DFT results

Formula, Symmetry, Case, Method, Remark, Result
Cl on the Sc site at the Σ5 (210)[001] symmetric tilt grain boundary of L1_2 Al3Sc, -, with 0.89 solute atoms per square nanometre, r2SCAN, -, "nearest-neighbor Cl-Al distance (shortest) 2.48 Å; nearest-neighbor Cl-Sc distance (shortest) 2.84 Å; grain boundary expansion relative to the clean boundary, measured along the boundary normal -0.05 Å"
reaction Al(CH3)3Cl* + Cu* → Al(CH3)2Cl* + Cu(CH3)* on Cu(111), -, -, rev-vdW-DF2, this method puts whole depositions too far uphill, energy of reaction with all species adsorbed separately -0.52 eV
activated complex for nitrogen diffusion into the aluminum-terminated (100) face of RuAl, -, "the most weakly bound atom of an adsorbed layer of 9.8 N atoms/nm² (7 per cell), with the others left on the surface, between its most stable site up to 2.15 Å deep and that 2.15 to 4.3 Å deep", rev-vdW-DF2, the saddle leads to a state with another adatom moved, magnitude of the largest host-atom displacement from all N in the simulation cell 0.99 Å; elastic energy stored in the cell's host lattice by all its nitrogen atoms 6.91 eV
a free-standing (001) film of 6 cation layers cut from monoclinic (P21/c) ZrO2, -, with 1 HF taken up on each face per 27 Å² cell, HSE06 on r2SCAN+rVV10 geometries, not checked against measurements; sensitive to the arrangement of H; the k-mesh can miss a band edge, ionization energy averaged over both surfaces 8.61 eV; mean electron affinity of the two faces 3.24 eV; computed band gap Eg (counting any surface states) 5.37 eV
the reaction CH3CH(CH3)NC(CH3)O* → CH3CH(CH2)NC(CH3)O* + H* on Co(0001), -, -, r2SCAN+rVV10//rev-vdW-DF2, the same calculation in rev-vdW-DF2 missed its lab check, reaction barrier measured from the adsorbed reactant 0.99 eV
diamond cubic silicon, Fd-3m, "hafnium interstitial (Hf_i), charge 0, spin 1, about C3v symmetry, nucleus: Si with 4 Si at 2.33 to 2.35 Å, 4.54 Å from the atom with the most spin, mean of 6 alike", DD-PBE0 on HSE06 geometries, the ground state is unsure; sensitive to the k-mesh, spin-up minus spin-down electron count in the atom's Voronoi cell 0.010 electrons
dissociative electron attachment to gas-phase TiF(NH2) forming NH2⁻ and TiF, -, -, CCSD(T)//ωB97X-D3(BJ), not checked against measurements, reaction threshold energy from thermochemistry at 0 K 3.47 eV
amorphous InGaZnO4, -, "O atom (neighbours Ga at 1.83 Å (which has 4 O), Zn at 2.07 Å (5 O), In at 2.25 Å (6 O)), defect-free, quenched sample 5, 1 eV broadening, energy scale calibrated to ZnO's measured peak", LAK with a full core hole on r2SCAN geometries, such values missed their lab check; a learned potential made the glass, "E_onset (O K-edge, σ = 0.25 Mb) 531.60 eV; centre of gravity of the oxygen K-edge X-ray absorption spectrum over 528–548 eV 538.01 eV; O K-edge XAS peak position (1st of 3 peaks) 533.4 eV; O K-edge XAS peak position (peak 2 of 3) 540.3 eV; O K-edge photoabsorption peak location (no. 3 of 3) 546.4 eV"
CuAl, C2/m, "nickel substituting for copper (Ni_Cu), the 4i Cu position whose shortest interatomic distance is 2.38 Å, to Al, lattice parameter β = 125°", RPBE + defect scattering theory, not checked against measurements, "Δρ0,avg/c in the dilute limit 0.865 μΩ cm per at.%"
Pd2 cluster adsorbed on the clean (-111) surface of monoclinic HfO2, -, "lowest total energy among the structures sampled, no cluster-surface reaction", PBEsol, the same calculation in r2SCAN+rVV10 missed its lab check, "average adatom–adatom binding energy per atom of the cluster, isolated-adatom reference (positive = attractive) 0.14 eV; ΔE for detaching one adatom to infinite separation on the surface 0.27 eV; energy per atom above the bulk-metal reference 2.00 eV; cluster binding energy per atom with respect to atoms in vacuum (> 0 if bound) 2.44 eV"
Ti_3 cluster on uncovered β-Mo2N(001), -, "lowest total energy among the structures sampled, no cluster-surface reaction", PBEsol, the same calculation in r2SCAN+rVV10 missed its lab check; rests on an intact structure that is metastable against reacting with the surface, ΔE for detaching one adatom to infinite separation on the surface 0.66 eV
dissociative attachment process e + CF3CF=CHF → H⁻ + CF3CFCF in the gas phase, -, "parent molecule: (Z)-1,2,3,3,3-pentafluoropropene", CCSD(T)//ωB97X-D3(BJ), not checked against measurements, reaction threshold energy from thermochemistry at 0 K 4.25 eV